Calculated properties

- AlN(0001) with a 3:4 ratio of adsorbed F to top-layer Al, surface Al atom (bonded to 3 N, and to C of the adsorbate; 1.6 Å below the adsorbate-free surface's top heavy atom) beside reacted InMe3 (split into C2H6In (on Al and F) and CH3 (on Al)), coverage 1.00 per nm²: r2SCAN ΔSCF on r2SCAN+rVV10 geometries (remark: its lab check passed, but had no case like this; the slab has an unscreened polarization field; other products may be lower) final-state relaxation term in BE(Al 2p3/2) − BE(substrate Al 2p3/2) 0.13 eV